Simulation summary

Calculations on NaLiH4O2BrI (space group Pm) (at 2 GPa) with CHGNet 0.3.0 (machine-learned potential) yield an average volume per atom of 14.6 Å3/atom.

With DFT-PBEsol, we obtain for InCdVBr6 (space group P312) (remark: without LO-TO splitting) a top zone-centre optical mode of 241 cm⁻¹.

Calculations on orthorhombic LaGaAl (space group Amm2) with rVV10 (remark: doubtful: it includes the strain energy of another functional's geometry) yield a ΔE_f of -0.58 eV/atom.

Calculations on TiNb2N (space group P4/nmm) (on the lattice of HfNb2N) with HSE12s yield a calculated energy band gap of 0.00 eV.

Calculations on tetragonal Cs2K2OI2 (space group I4/mmm) with DFT-PBEsol (remark: without LO-TO splitting) yield a top zone-centre optical mode of 259 cm⁻¹.

Calculations on tetragonal Ag2HgSnSe4 (space group I-42m) with DFT-HSE06 yield a ΔE_f of -0.34 eV/atom.

Calculations on hexagonal-diamond Ge (space group P63/mmc) (-1.2% biaxial strain parallel to (11-20)) with Tersoff (force field) yield a min. optical phonon freq. at Γ (imag. as negative) of 109.4 cm⁻¹.

Calculations on WMo3Se8 (space group P-6m2) (+0.75% uniaxial strain along [11-20]) with r²SCANh yield a calculated energy band gap of 1.40 eV.